Computed values

Calculations on CrMnFeSb (F-43m) with r²SCAN yield a K0 of 104 GPa.
Calculations on Ta5Ru6Pt (Immm) with r²SCAN yield an electronic density of states N(EF) with SO coupling of 0.46 per eV per atom and a SOC-corrected cohesive energy of 7.05 eV atom⁻¹.
Calculations on the Ta-W-Mo compound TaW6Mo5 (Immm, orthorhombic) with r²SCAN yield an electronic density of states N(EF) with SO coupling of 0.40 per eV per atom.
With r²SCAN, we obtain for the Sc-Mg-Ni-Ru compound ScMgNiRu (F-43m, cubic) an electronic DOS at the Fermi energy of 0.57 per eV per atom.
With HSE, we obtain for Y3BiO6 (R-3) a computed lowest direct bandgap of 3.86 eV, a bandgap calculated with spin–orbit coupling (SOC) of 3.40 eV and a computed minimum direct band gap with spin-orbit coupling of 3.41 eV.
Calculations on Hf2ON2 (P1, triclinic) with r²SCAN+SOC yield a r2SCAN+SOC band gap of 2.52 eV.
Calculations on the Fe-Mn-Ga compound Fe2MnGa (P4/mmm, tetragonal) with r²SCAN yield a heat of formation of -0.11 eV atom⁻¹.
Calculations on MgAu5Ga (P4/mmm) with r²SCAN yield an average volume of magnesium atoms by Bader partitioning of 5.7 Å^3, an average volume of gold atoms by Bader partitioning of 21.8 Å^3 and an average volume of gallium atoms by Bader partitioning of 11.7 Å^3.
Calculations on Pd4PtAu3 (I4/mmm) with r²SCAN yield an interband contribution to ε2 at 3 eV of 11 and an interband contribution to ε2 at 5 eV of 4.9.
With r²SCAN, we obtain for Ti2RhIr5 (Amm2) a reflectance (λ = 450 nm) of 66 %, a reflectance (λ = 550 nm) of 61 %, a reflectance (λ = 633 nm) of 58 % and a reflectance (λ = 650 nm) of 58 %.
With HSE, we obtain for lithium thulium oxide (Pnma, orthorhombic) (remark: 4f levels left out) a computed lowest direct bandgap of 6.48 eV.
With r²SCAN, we obtain for the Ta-Ru-Rh-Zn compound TaRuRhZn (F-43m, cubic) a heat of formation of -0.58 eV atom⁻¹.
Calculations on the Mo-Fe compound Mo4Fe3 (P6/mmm, hexagonal) with r²SCAN yield an interband contribution to ε2 at 3 eV of 21 and an interband contribution to ε2 at 5 eV of 13.
With r²SCAN+U, we obtain for Sr2AgCuF8 (P-1) a volume of 15.1 Å3/atom.
With r²SCAN+rVV10, we obtain for La8Bi3AsTe4 (R-3m, rhombohedral) a PDOS(EF) of lanthanum 5d orbitals per eV per atom of La of 0.68, a PDOS(EF) of lanthanum 4f orbitals per eV per atom of La of 0.13, a PDOS(EF) of bismuth 6s orbitals per eV per atom of Bi of 0.002, a PDOS(EF) of bismuth 6p orbitals per eV per atom of Bi of 0.095, a PDOS(EF) of arsenic 4s orbitals per eV per atom of As of 0.003 and a PDOS(EF) of arsenic 4p orbitals per eV per atom of As of 0.055.
Calculations on barium gold silicide (BaAu6Si) (R-3m, rhombohedral) with r²SCAN yield an electronic density of states N(EF) with SO coupling of 0.37 per eV per atom.
Calculations on antiperovskite Nd3AlC with r²SCAN yield an average volume of neodymium atoms by Bader partitioning of 23.5 Å^3, an average volume of aluminum atoms by Bader partitioning of 44.4 Å^3 and an average volume of carbon atoms by Bader partitioning of 17.9 Å^3.
With r²SCAN+U, we obtain for strontium yttrium chromium oxide (Sr3YCr2O8) (P1, triclinic) a principal EFG component Vzz at the Y site of -7.40 ×10²¹ V/m² and a (Vxx − Vyy)/Vzz at the Y site of 0.42.
With r²SCAN, we obtain for palladium indium germanide (Pd7InGe2) (I4/mmm, tetragonal) a K0 of 158 GPa.
Calculations on rubidium plutonium tungsten oxide (RbPuWO6) (Imma, orthorhombic) with r²SCAN yield a me* along b of 10 m_0, a me*[001] of 15 m_0 and an effective electron mass in the a direction of 20 m_0.
Calculations on the Co-Ni compound CoNi (Pmma, orthorhombic) with r²SCAN yield an abs. cross section per particle volume (small sphere in water, 400–700 nm) of 11 μm²/μm³ and an abs. cross section per particle volume (small sphere in water, 700–1350 nm) of 3.3 μm²/μm³.
With r²SCAN, we obtain for Co2RuGaC (P4/mmm) an interband contribution to ε2 at 0.5 eV of 29, an interband contribution to ε2 at 0.75 eV of 20, an interband contribution to ε2 at 1 eV of 22, an interband contribution to ε2 at 1.25 eV of 28, an interband contribution to ε2 at 1.5 eV of 37 and an interband contribution to ε2 at 2 eV of 23.
With r²SCAN, we obtain for ytterbium copper germanide (YbCu2Ge2) (I4/mmm, tetragonal) a bare intraband plasma frequency ħω_p of 4.71 eV, a smallest eigenvalue of the unscreened plasma frequency tensor of 4.38 eV, an energy of the lowest-lying plasmon of 15.78 eV, an opaque-surface solar absorptance α_sol of 43 %, a VLT (10 nm film) of 35 % and a hyperbolic bandwidth of 0.00 eV.
Calculations on lithium silver palladium fluoride (LiAgPdF6) (P-31c, trigonal) with r²SCAN+SOC yield a magnitude of the valence-band spin splitting of 0.00 meV, a valence-band spin-splitting constant of 0.00 eV Å, a conduction band spin-splitting energy of 0.00 meV and a spin-splitting parameter α of the conduction band of 0.00 eV Å.
With r²SCAN, we obtain for Pd6GaSn2 (P-62m) an electronic DOS at the Fermi energy of 0.33 per eV per atom.
With r²SCAN, we obtain for the 193Ir Mössbauer spectrum of Hf-Mn-Ir compound Hf4MnIr2 (R-3m, rhombohedral) an Ir isomer shift relative to Ir metal of 2.33 mm/s.
Calculations on C15H11N5O (P-1, triclinic) with r²SCAN+rVV10 yield a shortest C–H bond length of 1.08 Å, a distance between nearest nitrogen atoms of 1.30 Å, a shortest C–N bond length of 1.32 Å, a distance between nearest carbon atoms of 1.36 Å and a shortest O–N bond length of 1.36 Å.
Calculations on SrHf(PO4)2 (C2/c, monoclinic) with r²SCAN yield a heat of formation of -3.08 eV atom⁻¹.
With r²SCAN+rVV10, we obtain for potassium gold iodide (KAuI3) (P21/c, monoclinic) a shortest Au–I bond length of 2.61 Å and a shortest K–I bond length of 3.59 Å.
With r²SCAN+rVV10, we obtain for the Ca-Pt-Bi compound Ca6PtBi2 (P-62m, hexagonal) a PDOS(EF) of calcium 3d orbitals per eV per atom of Ca of 0.33, a PDOS(EF) of platinum 5d orbitals per eV per atom of Pt of 0.047, a PDOS(EF) of bismuth 6s orbitals per eV per atom of Bi of 0.006 and a PDOS(EF) of bismuth 6p orbitals per eV per atom of Bi of 0.17.
With r²SCAN, we obtain for Pt9GaSn2 (P4/mmm) an average volume of platinum atoms by Bader partitioning of 17.0 Å^3, an average volume of gallium atoms by Bader partitioning of 10.4 Å^3 and an average volume of tin atoms by Bader partitioning of 13.4 Å^3.
With r²SCAN shifted to the HSE06 gap, we obtain for potassium strontium osmium oxide (K2SrOsO6) (I4/m, tetragonal) a real part of the refractive index at 589 nm with the electric field perpendicular to c of 2.50 and an index of refraction for c-polarized light (589 nm) of 2.48.